{"formula": "gas-phase dissociative ionization e⁻ + Te(iPr)Cl → Te(iPr) + Cl⁺ + 2 e⁻", "xc": "B2GP-PLYP-D3(BJ)//ωB97X-D3(BJ)", "remark": "not checked against measurements; a structure keeps a stray imaginary mode", "thermochemical threshold at 0 K [eV]": 15.51}
{"formula": "Br-covered Ge(001)-2×1", "case": "reaction H2(g) + Br* → H* + HBr(g) (exchange with a surface group; the two bonds swap partners) at a surface Ge atom, 2.56 nm² cell", "xc": "r2SCAN+rVV10", "remark": "not checked against measurements", "pre-reaction adsorption energy, negative when bound [eV]": -0.03, "energy of the separated products relative to the separated reactants [eV]": 0.73, "pre-desorption reaction energy, from separated reactants to adsorbed products [eV]": 0.53, "desorption energy of the gas-phase product [eV]": 0.19}
{"formula": "a-InGaZnO (In:Ga:Zn = 1:1:4)", "case": "O atom (bonded to 4 Zn; 2.76 Å from the defect) at an O vacancy holding two H (charge 0; as two H on metals; the missing O was bonded to 2 Ga and 1 Zn; nearest metals Zn at 1.9 Å, Ga at 1.9 Å, Ga at 2.1 Å, Ga at 3.0 Å and Ga at 3.1 Å)", "xc": "LAK on r2SCAN geometries", "remark": "such values missed their lab check; a learned potential made the glass; includes a lasting rearrangement of the glass", "nuclear quadrupole coupling constant C_Q of ¹⁷O [MHz]": -1.87}
{"formula": "β-Si3N4(0001) with 6.0 F and 6.0 NH per nm², after adsorbing 0.7 HF per nm²", "case": "removal of one surface atom as SiF4(g), 1.50 nm² cell", "xc": "rev-vdW-DF2//r2SCAN+rVV10", "remark": "not checked against measurements; an upper bound", "removal energy at the easiest site found, with any ligands taken from the surface [eV]": 5.31}
{"formula": "amorphous In-Ga-Zn oxide (In:Ga:Zn = 5:1:6)", "case": "O atom (bonded to 1 In and 2 Zn; 2.55 Å from the defect) at an O vacancy holding one H (charge -1; as H on metal; the missing O was bonded to 4 In; nearest metals In at 1.7 Å, In at 2.2 Å, In at 2.3 Å, In at 2.6 Å and In at 3.7 Å)", "xc": "DFT-r2SCAN", "remark": "such values missed their lab check; a learned potential made the glass; it may ionize in a larger cell; metals trap two of the electrons, and in HSE06 such forms are almost never as stable as charge +1", "nuclear quadrupole coupling constant C_Q of ¹⁷O [MHz]": -5.28, "electric-field-gradient (EFG) asymmetry η": 0.38}
{"formula": "clean (110) facet of rutile-structured TiO₂", "case": "reaction Ti* + NbF5(g) → [1 Nb in Ti's place, with 1 F adsorbed]* + TiF4(g) at a top Ti atom (originally bonded to 5 O), in-plane supercell area: 1.15 nm2", "xc": "ωB97M-V//r2SCAN+rVV10", "remark": "not checked against measurements; sensitive to the slab's thickness", "ΔE_rxn of the conversion [eV]": -1.12}
{"formula": "reaction 2 Ru(CO)5(g) + Si3H8(g) → Ru2Si3(s) + 10 CO(g) + 4 H2(g)", "xc": "ωB97M-V with measured sublimation enthalpies and rev-vdW-DF2's formation energy of the solid", "remark": "this method missed its lab check", "reaction enthalpy at 298 K [eV]": -0.96}
{"formula": "diamond (C)", "case": "Ga_C, charge state -1, free-carrier scattering neglected", "xc": "PBEsol (partly with r2SCAN force constants) + T-matrix and Boltzmann transport", "remark": "the same calculation in r2SCAN missed its lab check on dopants that give free carriers", "κ_ph (T = 300 K, n_def = 1 × 10¹⁷ cm⁻³) [W/(m·K)]": 2290, "phonon thermal conductivity at 300 K and a defect density of 1 × 10¹⁸ cm⁻³ [W/(m·K)]": 2140, "lattice thermal conductivity κ_l (300 K, 1e19 defects/cm³) [W/(m·K)]": 1510, "lattice heat conductivity for 1 × 10²⁰ defects per cubic centimetre at 300 K [W/(m·K)]": 579}
{"formula": "reaction Mo(CH2CHCH2)Cp(CO)2(g) + 9 O2(g) → Mo(s) + 10 CO2(g) + 5 H2(g)", "xc": "ωB97M-V with measured sublimation enthalpies", "remark": "this method missed its lab check", "reaction enthalpy at 298 K [eV]": -38.75}
{"formula": "isolated neutral Mn–Ni atom pair", "case": "lowest potential curve found, separated-atom asymptote set to zero", "xc": "scalar-relativistic MP2", "remark": "not checked against measurements", "E_int at R = 0.25 Å [eV]": 7582.4, "E_int at R = 0.3 Å [eV]": 4889.6, "E_int at R = 0.35 Å [eV]": 3329.1, "E_int at R = 0.4 Å [eV]": 2364.0, "E_int at R = 0.45 Å [eV]": 1635.9, "E_int at R = 0.6 Å [eV]": 582.8}
{"formula": "CCH₂CHCCCH₂CHC adsorbate on Ir(111)", "xc": "r2SCAN+rVV10//rev-vdW-DF2", "remark": "the same calculation in rev-vdW-DF2 missed its lab check", "formation energy w.r.t. CH₄(g) + H₂(g) [eV]": 7.59}
{"formula": "amorphous InGaZnO4 (cooled at 3 K/ps)", "case": "Ga atom (bonded to 5 O; 4.00 Å from the defect) at interstitial H (charge -1; as a hydroxyl; nearest metals Ga at 2.4 Å, Ga at 2.4 Å, In at 2.6 Å, In at 2.7 Å and In at 2.9 Å)", "xc": "HSE06 on r2SCAN geometries", "remark": "such values missed their lab check; a learned potential made the glass; metals trap two of the electrons, and in HSE06 such forms are almost never as stable as charge +1", "⁷¹Ga C_Q [MHz]": -20.0}
{"formula": "ScRu₆P₄", "sg": "P6̄m2, hexagonal", "case": "after r2SCAN structural relaxation", "xc": "r2SCAN + SOC", "areal ballistic conductance for transport normal to the (0001) plane [×10¹⁵ S/m²]": 0.597, "areal ballistic conductance for transport normal to the (101̄0) plane [×10¹⁵ S/m²]": 0.230, "areal ballistic conductance for transport normal to the (112̄0) plane [×10¹⁵ S/m²]": 0.230, "areal ballistic conductance for transport normal to the (101̄1) plane [×10¹⁵ S/m²]": 0.518}
{"formula": "a CuInP2S6-type monolayer of CuInP2S6", "case": "in a form that is antipolar, with alternate rows of cells reversed, on the polar form's lattice", "xc": "DFT (LDA)", "remark": "not checked against measurements", "relative energy with respect to the polar structure [meV per 10-atom cell]": -4.8}
{"formula": "a-GaZnO (Ga:Zn = 2:1)", "case": "H atom (neighbours Ga at 1.60 Å (which has 3 O), Zn at 1.92 Å (3 O); nearest O at 2.68 and 2.74 Å) at an O vacancy holding two H (charge +1; as two H on metals; the missing O was bonded to 2 Ga and 2 Zn; nearest metals Ga at 2.2 Å, Zn at 2.4 Å, Ga at 2.4 Å, Zn at 2.6 Å and Ga at 3.6 Å)", "xc": "HSE06 on r2SCAN geometries", "remark": "a learned potential made the glass; this form is never the stable one in HSE06", "atomic s spin population ρ_s in the PAW sphere [electrons]": 0.000}
{"formula": "a-SiO₂ (4.1 OH/nm²)", "case": "reaction O-H* + ZrCl4 → O-ZrCl3* + HCl at a full inhibitor layer of (dimethylamino)trimethylsilane (bound by SiMe3(NMe2) + H* → SiC3H9* + C2H7N; 2.8 per nm²), 1.45 nm² periodic slab model", "xc": "optB88-vdW//r2SCAN+rVV10", "remark": "not checked against measurements; one patch of a glass that a learned potential made; the slab has a lower form", "apparent activation energy relative to the separated reactants [eV]": 0.57, "activation energy from the adsorbed state [eV]": 1.27, "ΔE_TS, inhibited minus uninhibited surface, each at its best site [eV]": 1.25, "energy change of reaction from isolated reactants to adsorbed products [eV]": 0.37, "reaction energy between isolated reactants and isolated products [eV]": 0.16}
{"formula": "reaction NH₃* + Cl* → NH₂* + HCl* on the Hf/N-terminated HfN(100) surface", "xc": "harmonic transition-state theory on r2SCAN+rVV10//rev-vdW-DF2", "remark": "the same calculation in rev-vdW-DF2 missed its lab check on barriers; the program warned about an electronic state; freeing the products takes more than this barrier; a lower minimum lies just before the saddle; a reactant or product has no intact minimum", "log10 of the forward rate constant in s⁻¹ at 200 °C, per site at unit coverages": -8.6, "log10 of the forward rate constant in s⁻¹ at 300 °C, per site at unit coverages": -5.0, "log10 of the forward rate constant in s⁻¹ at 400 °C, per site at unit coverages": -2.4}
{"formula": "a free-standing (101) film of 5 cation layers cut from tetragonal (P42/nmc) HfO2", "case": "indexed on a 3.6 × 3.6 × 5.2 Å cell, with 1 × (3 O replaced by 2 N) on each face per 45 Å² cell", "xc": "r2SCAN on r2SCAN+rVV10 geometries", "remark": "not checked against measurements", "E_rel of the parent crystal (reference: bulk monoclinic P21/c) [meV per cation]": 147.5}
{"formula": "a-InGaZnO (In:Ga:Zn = 1:3:2)", "case": "O atom (bonded to 2 Ga and 1 Zn at 1.84 to 1.95 Å), defect-free, melt-quenched sample 1", "xc": "DFT-r2SCAN", "remark": "such values missed their lab check; a learned potential made the glass", "nuclear quadrupole coupling constant C_Q of ¹⁷O [MHz]": -2.69, "electric-field-gradient (EFG) asymmetry η": 0.55}
{"formula": "CH₃C(O)O(ads) → CH₂C(O)O(ads) + H(ads) on the Ru(101̄5) surface", "xc": "RPBE//rev-vdW-DF2", "forward activation barrier from the adsorbed reactant [eV]": 1.42}
{"formula": "GaN in the flat-layer P6_3/mmc-type hexagonal structure (planarity imposed), 33.3% of cation sites occupied by La", "case": "fully relaxed Ga₃₂La₁₆N₄₈ supercell, one special quasi-random structure", "xc": "r2SCAN+rVV10", "effective coordination number of Ga": 3.5, "average length of bonds to Ga [Å]": 1.951, "effective coordination number of La": 4.2, "average length of bonds to La [Å]": 2.394, "effective coordination number of N": 2.7, "average length of bonds to N [Å]": 1.975}
{"formula": "ZrO₂ + 3.12 at.% Sc + 3.12 at.% Nb (cation basis), orthorhombic Pbca, antipolar", "case": "fully relaxed Zr₃₀ScNbO₆₄ supercell, one special quasi-random structure", "xc": "DFT-PBEsol", "remark": "not checked against measurements", "calculated band gap (counting any defect levels) [eV]": 3.2}
{"formula": "Si", "sg": "Fd3̄m, cubic", "case": "ordered Sn-for-Si substitution (1 per 16 Si sites), cell formula Si₁₅Sn, SG F4̄3m, charge 0, tensile axis [111], other σ_ij = 0", "xc": "HSE06 on r2SCAN geometries", "remark": "on a coarse k-mesh that may miss the band edges", "band gap at the r2SCAN peak stress (highest occupied to lowest unoccupied level, zero if the solute adds carriers) [eV]": 0.00}
{"formula": "HfO₂, tetragonal, S.G. P42/nmc, 12.5% of cation sites occupied by Ti", "case": "fully relaxed Hf₂₈Ti₄O₆₄ supercell, one special quasi-random structure", "xc": "DFT-PBEsol", "remark": "not checked against measurements; the tetragonal cell is distorted, and is tetragonal only on average", "smallest of the three pseudocubic lattice parameters [Å]": 5.031, "middle pseudocubic lattice parameter [Å]": 5.032, "longest edge of the pseudocubic cell [Å]": 5.203}